compound & symmetry & case & theory & remark & result & experimental value \\
\hline
cubic LaOF & F-43m & - & B1WC & without LO-TO splitting & top optical phonon 368 cm⁻¹ & - \\
rhombohedral ScYO3 & R-3 & constrained to the ScInO3 lattice & HSE06 hybrid DFT & - & calculated band gap 6.29 eV & ScYO3 (amorphous): band gap = 6.0 eV (film) \\
orthorhombic Ca6SiGeO2 & Imm2 & at a pressure of 2 GPa & SevenNet-l3i5 (machine-learned potential) & without LO-TO splitting & top optical phonon 332 cm⁻¹ & - \\
monoclinic Sn7Ge & Cm & - & SOGGA & - & volume 32.8 Å³ per atom & - \\
tetragonal Be2Mg2STe3 & P-4m2 & - & DFT (PBEsol) & - & volume 24.8 Å³ per atom & - \\
trigonal ScAlWO6 & P-31c & - & r2SCAN meta-GGA & - & calculated band gap 2.82 eV & - \\
monoclinic HgCN2 & P21/c & under biaxial strain of -3% in the (010) plane & r²SCAN+rVV10 & without LO-TO splitting & top optical phonon 2094 cm⁻¹ & - \\
WC-type HfS & P-6m2 & - & TM & - & volume 16.8 Å³ per atom & - \\
orthorhombic NaCd2InSe2S2 & Fmm2 & - & PET-MAD-S 1.6 (machine-learned potential) & - & bulk modulus 43 GPa & - \\
monoclinic Sr2Pb4Sb3As & Cm & - & vdW-DF3-opt1 & doubtful: it includes the strain energy of another functional's geometry & energy of formation -0.48 eV per atom & - \\
orthorhombic PbZn3SeTe3 & Pmm2 & constrained to the PbCd3SeTe3 lattice & DD-r²SCANH & - & calculated band gap 1.70 eV & - \\
tetragonal BeO & I4/m & under biaxial strain of +4.5% in the (001) plane & r2SCAN meta-GGA & - & lattice constant a 7.100 Å; lattice constant c 2.715 Å; density 2.428 g/cm³; mean distance to the nearest neighbour 1.639 Å; shortest distance from O to its first shell of neighbours 1.639 Å; longest distance from O to its first shell of neighbours 1.767 Å & unstrained BeO (P63mc): density = 2.9 g/cm³ (293 K) \\
monoclinic MgPbSSe & C2/m & - & HISS & - & mean electron mass 0.32 electron masses & - \\
rhombohedral RuPt2Al4 & R-3m & under uniaxial strain of +1% in the [0001] direction & v2-sregTM & - & density of states within about 0.2 eV of the Fermi level 0.261 states/eV per atom & - \\
monoclinic InAu2Sb & Pm & under uniaxial strain of +1.5% in the [010] direction & WC & - & calculated band gap 0.00 eV & - \\
triclinic Mg2Zn3CdS2Se4 & P1 & biaxially strained by -4.5% in the (100) plane, cell otherwise fixed & DD-RSH-CAM & - & calculated band gap 3.73 eV & - \\
trigonal CsBaSbBr6 & P312 & - & DFT-LDA & doubtful: it relaxed to a cell whose proportions differ from the given one's by over 8%; without LO-TO splitting & top optical phonon 161 cm⁻¹ & - \\
monoclinic InB3Sb2As2 & Cm & - & DFT (PBEsol) & - & density of states within about 0.2 eV of the Fermi level 0.180 states/eV per atom & - \\
orthorhombic Sc2InYN4 & Cmmm & - & M06 & - & calculated band gap 2.52 eV & - \\
cubic RbKBr2 & Fm-3m & constrained to the RbKCl2 lattice & SOGGA & without LO-TO splitting & top optical phonon 123 cm⁻¹ & - \\
Co2Al2Ge & P-3m1 & - & SCAN & - & energy of formation -0.43 eV per atom & - \\
cubic RbKCl2 & Fm-3m & - & PET-MAD-S 1.6 (machine-learned potential) & - & shear modulus (Hill average) 9.18 GPa; Young's modulus (Hill average) 23.94 GPa; elastic constant C11 47.35 GPa; elastic constant C12 6.92 GPa; elastic constant C44 5.06 GPa; Poisson's ratio (Hill average) 0.304 & K0.5Rb0.5Cl (alloy, rock salt, Fm-3m): shear modulus = 8.34 GPa (300 K, Hill average from single-crystal constants, resonance), Poisson's ratio = 0.288 (300 K, Hill average from single-crystal constants, resonance) \\
BaSrSc2Se6 & Cm & - & DFT (PBEsol) & - & static permittivity 19.1 & - \\
triclinic CsYIn2I4Br2 & P1 & under uniaxial strain of +1% in the [001] direction & r2SCAN meta-GGA & doubtful: the differences between the cells may be largely numerical noise or rounding & calculated smallest direct gap 2.969 eV & - \\